{"compound": "Ru2CrScC", "space_group": "No. 123", "method": "r2SCAN meta-GGA", "absorptive part of the interband relative permittivity at 3 eV": 22, "absorptive part of the interband relative permittivity at 5 eV": 9.4}
{"compound": "AlCu2Sr", "space_group": "No. 160", "method": "r2SCAN meta-GGA", "Sr 4d partial density of states at the Fermi level per eV per Sr atom": 0.47, "Cu 3d partial density of states at the Fermi level per eV per Cu atom": 0.10, "Al 3p partial density of states at the Fermi level per eV per Al atom": 0.73}
{"compound": "Mg2IrAu", "space_group": "P4/mmm", "method": "r2SCAN meta-GGA", "DOS(E_F) [per eV per atom]": 0.31}
{"compound": "Hg2LiKBr6", "space_group": "No. 148", "method": "r²SCAN+rVV10", "energy separation between the two highest valence bands [eV]": 0.00}
{"compound": "RuSc3C4", "space_group": "No. 12", "method": "r2SCAN meta-GGA", "ε_1 at 633 nm": 8.6, "dielectric loss factor ε″ at 633 nm wavelength": 15}
{"compound": "GaTa4C3", "space_group": "No. 194", "method": "r2SCAN meta-GGA", "single-crystal elastic constant C11 [GPa]": 467, "single-crystal elastic constant C12 [GPa]": 160, "single-crystal elastic constant C13 [GPa]": 162, "single-crystal elastic constant C33 [GPa]": 391, "single-crystal elastic constant C44 [GPa]": 183}
{"compound": "Ru2CeGe2", "space_group": "No. 139", "method": "r2SCAN meta-GGA", "plasma energy ħω_p [eV]": 3.35, "root-mean-square Fermi velocity [×10⁵ m/s]": 3.75, "λ × ρ_0 [×10⁻¹⁶ Ω m²]": 18.0, "min. plasma freq. [eV]": 2.49, "Drude plasma energy (maximum over directions) [eV]": 4.61, "ρ_0λ along the best axis [×10⁻¹⁶ Ω m²]": 9.66}
{"compound": "Sr3Au4Sb4", "space_group": "Immm", "method": "r²SCAN+rVV10", "Sr 4d partial density of states at the Fermi level per eV per Sr atom": 0.19, "Au 5d partial density of states at the Fermi level per eV per Au atom": 0.079, "Sb 5s partial density of states at the Fermi level per eV per Sb atom": 0.037, "Sb 5p partial density of states at the Fermi level per eV per Sb atom": 0.37}
{"compound": "Sn2AlCa", "space_group": "No. 139", "method": "r2SCAN meta-GGA", "absorptive part of the interband relative permittivity at 3 eV": 17, "absorptive part of the interband relative permittivity at 5 eV": 5.1}
{"compound": "C6H5BrN2", "space_group": "No. 14", "method": "r²SCAN+rVV10", "dE_g/dP [meV/GPa]": 41.6, "calculated hydrostatic deformation potential of the gap (dE_g/dlnV) [eV]": -0.53, "calculated dE_g^dir/d ln V [eV]": -0.53, "incompressibility K [GPa]": 12.7}
{"compound": "Ca2MnAsO6", "space_group": "P21/m", "method": "r²SCAN+U", "density of states effective mass for electrons [mₑ]": 1.2, "conduction band effective density of states N_c at 300 K [cm^-3]": 3.4e+19, "ΔE to next CB (same spin) [eV]": 0.09, "m_h* [mₑ]": 6.4, "valence-band density-of-states effective mass [mₑ]": 6.3, "effective DOS N_v (T = 300 K) [cm^-3]": 4e+20}
{"compound": "C9H14AgN3O5", "space_group": "P-1", "method": "r²SCAN+rVV10", "electric field gradient V_zz at Ag [×10²¹ V/m²]": -23.9, "EFG asymmetry parameter η at the Ag site": 0.32}
{"compound": "In5Pt", "space_group": "No. 140", "method": "r2SCAN meta-GGA", "absorptive part of the interband relative permittivity at 0.5 eV": 50, "absorptive part of the interband relative permittivity at 0.75 eV": 67, "absorptive part of the interband relative permittivity at 1 eV": 65, "absorptive part of the interband relative permittivity at 1.25 eV": 58, "absorptive part of the interband relative permittivity at 1.5 eV": 56, "absorptive part of the interband relative permittivity at 2 eV": 39}
{"compound": "TmAgSn", "space_group": "P-62m", "method": "r2SCAN meta-GGA", "rigidity modulus [GPa]": 44.3, "E-modulus [GPa]": 113, "lateral contraction ratio ν": 0.27, "density [g/cc]": 9.61, "incompressibility K [GPa]": 82.8, "elastic anisotropy index Aᵁ": 0.22}
{"compound": "Y4SnGeN2", "space_group": "P-6m2", "method": "r2SCAN meta-GGA", "mean atoms-in-molecules (AIM) basin volume for Y [Å³]": 15.3, "mean atoms-in-molecules (AIM) basin volume for Sn [Å³]": 35.1, "mean atoms-in-molecules (AIM) basin volume for Ge [Å³]": 30.4, "mean atoms-in-molecules (AIM) basin volume for N [Å³]": 16.7}
{"compound": "CoLi2Si2O6", "space_group": "No. 43", "method": "r²SCAN+U", "hole effective mass along [010] [mₑ]": 27}